InGaZnO4 in a low-density amorphous state at 4.75 g/cm³, Zn atom (bonded to 4 O at 1.90 to 2.12 Å), quenched structure 8, no defects by HSE06 on r2SCAN geometries (remark: such values missed their lab check; a learned potential made the glass) -> ⁶⁷Zn C_Q 19.3 MHz